When LaHg2 in P6/mmm is calculated with r2SCAN, the lowest Drude plasma frequency in any crystal direction is 4.13 eV, the maximum plasma frequency over all directions is 5.83 eV, the plasma frequency ωp along a is 4.13 eV, the plasma frequency along the b axis is 4.13 eV, the c-axis plasma energy ħω_p is 5.83 eV and the Fermi velocity (RMS average) is 5.74 10⁵ m/s.